Computed values

| Compound | Space group | Theory | Remark | Result |
|---|---|---|---|---|
| Nd4Sm2O9 | C2/m | r2SCAN | 4f moments left out | total magnetic moment per atom 0.00 Bohr magnetons per atom |
| Sr2ZnGe2OSe6(211) surface | #113 | r2SCAN+rVV10 | - | surface energy 0.58 J/m^2 |
| SrFe7Sc15InS32 | R3m | r2SCAN | - | largest atom-resolved magnetic moment 3.36 μ_B; magnetisation μ0M 0.04 T; energy advantage of parallel spin alignment over the best alternative arrangement -18 meV per magnetic atom |
| TaPt | P4/mmm | r2SCAN | - | shear modulus μ 129 GPa; E 333 GPa |